{"compound": "bare monoclinic ZrO2(001)", "system": "surface Zr atom (bonded to 6 O; 0.9 Å below the adsorbate-free surface's top heavy atom) beside reacted EtOH (split into C2H5O (on Zr) and H (on O)), coverage 0.93 per nm²", "method": "PBEsol ΔSCF on r2SCAN+rVV10 geometries", "remark": "its lab check passed, but had no case like this; the surface is metastable, as it has a lower form; its calibration, in a metal, may not carry over; other products may be lower; less sure for a transition metal in a compound", "Zr 3d5/2 binding energy (referenced to the vacuum level of the adsorbate-free surface, calibrated to one measured line) [eV]": 187.01}